Calculated properties

HgAlSBr (Cm) was studied in mTASK (remark: doubtful), where its electron band mass equals 0.40 m_0.
rhombohedral NaLi₄NBr₂ (R3̄m) was studied in vdW-DF-C09, where its electron band mass equals 0.31 m_0.